Simulation summary

## NbWTc2 in Fm-3m, (110) surface
DFT (r2SCAN) results
surface energy: 2.77 J/m2

## Ba2LaAs2Br in P-3m1, (01-13) surface
DFT (r2SCAN) results
surface energy: 0.42 J/m2

## beta-WC, (210) surface
DFT-PBEsol results
remark: perhaps lowered by a distortion
surface energy: 1.48 J/m2
experiment: WC (P-6m2): mean surface energy 2.8 J/m²

## NaSc2PS2 in R-3m, (01-15) surface
r²SCAN+rVV10 results
surface energy: 0.83 J/m2

## BeGa2O4 in I-42d, no. 122, (321) surface
DFT (r2SCAN) results
remark: may be polar
surface energy: 1.67 J/m2

## Hf2TiNb3O9N3 in P21, (31-1) surface
DFT (r2SCAN) results
surface energy: 1.36 J/m2

## RhSbTe in P213, (110) surface
DFT (r2SCAN) results
surface energy: 1.11 J/m2

## CdZnAs4 in Pc, no. 7, (010) surface
DFT (r2SCAN) results
surface energy: 0.60 J/m2

## Ag3In8Ga in I4/mmm, no. 139, (001) surface
DFT (r2SCAN) results
surface energy: 0.63 J/m2

## TaAs4O8F in P4mm, no. 99, (001) surface
DFT (r2SCAN) results
surface energy: 0.23 J/m2

## In4Bi3 in P21/m, no. 11, (113) surface
r²SCAN+rVV10 results
surface energy: 0.53 J/m2

## Ta10Ga5GeC2 in Pmma, no. 51, (001) surface
DFT (r2SCAN) results
surface energy: 2.40 J/m2